First-principles data

r²SCAN+rVV10 gives rhombohedral YBi2SbTe6 (space group R3m) a formation energy of -0.57 eV atom⁻¹.
r²SCAN+U predicts that triclinic BiW2O7 (space group P-1) has a formation energy of -1.99 eV atom⁻¹.
r²SCAN+U gives rhombohedral Ca3ZnCoO6 (space group R-3c) a formation energy of -2.42 eV atom⁻¹.
r2SCAN predicts that ZrB3 (space group P-3m1) has a formation energy of -0.74 eV atom⁻¹.